HSE06-D3(BJ)//r2SCAN+rVV10 gives the reaction [C4H12NSi]* + Mo(MeCp)(CO)2(NO) → [C4H12NSi]Mo(MeCp)(CO)(NO)* + CO (Mo(MeCp)(CO)2(NO) = dicarbonyl(methylcyclopentadienyl)(nitrosyl)molybdenum) at a full inhibitor layer of bis(dimethylamino)dimethylsilane (bound by SiMe2(NMe2)2 + H* → SiC4H12N* + C2H7N; 1.8 per nm²), less one molecule per cell, on amorphous Al2O3 with 7.2 OH per nm² (1.11 nm² cell) (remark: not checked against measurements; an unconfirmed saddle; one patch of a glass that a learned potential made; the slab has a lower form) a transition-state level, with the zero of energy at the separated reactants of 1.11 eV and an energy barrier with respect to the adsorbed state of 2.21 eV.

HSE06-D3(BJ)//r2SCAN+rVV10 gives the reaction O-H* + Ru(PhEt)(Et-chd) → O-Ru(PhEt)(Et-chd·H)* (Ru(PhEt)(Et-chd) = (1-ethyl-1,4-cyclohexadiene)(ethylbenzene)ruthenium) at a full inhibitor layer of (dimethylamino)trimethylsilane (bound by SiMe3(NMe2) + H* → SiC3H9* + C2H7N; 2.8 per nm²), less one molecule per cell, on amorphous SiO2 with 4.1 OH/nm² (1.45 nm² of surface per supercell) (remark: not checked against measurements; an unconfirmed saddle; one patch of a glass that a learned potential made; the slab has a lower form) a transition-state level, with the zero of energy at the separated reactants of 0.22 eV, an energy barrier with respect to the adsorbed state of 1.16 eV and a transition-state destabilization by the inhibitor (positive if raised), inhibited minus uninhibited surface at their respective best sites of 1.03 eV.

rev-vdW-DF2//r2SCAN+rVV10 predicts that the reaction [C6H5S]* + Ru(tmm)(CO)3 → [C6H5S]Ru(tmm)(CO)2* + CO (Ru(tmm)(CO)3 = tricarbonyl(trimethylenemethane)ruthenium) at a full inhibitor layer of benzenethiol (bound by PhSH + NH2* → C6H5S* + NH3; 3.4 per nm²) on amorphous Si3N4 with 4.3 NH2 and 4.3 NH per 100 Å² of surface (1.16 nm² of surface per supercell) (remark: not checked against measurements; a higher saddle may lie on the way; an unconfirmed saddle; its edge-sharing tetrahedra may be unusually reactive; one patch of a glass that a learned potential made; the slab has a lower form) has a transition-state level, with the zero of energy at the separated reactants of 2.76 eV and an energy barrier with respect to the adsorbed state of 3.18 eV.

r2SCAN+rVV10 gives the reaction [C5H6O2]H* + Ta(NMe2)5 → [C5H6O2]Ta(NMe2)4* + HNMe2 (Ta(NMe2)5 = pentakis(dimethylamido)tantalum) at a full inhibitor layer of acetylacetone (enol) (bound by Hacac → C5H7O2* + ½ H2; 2.5 per nm²) on bare Ru(0001) (1.57 nm² cell) (remark: not checked against measurements; from a constrained structure, not a true saddle) a transition-state level, with the zero of energy at the separated reactants of 0.03 eV and an energy barrier with respect to the adsorbed state of 1.10 eV.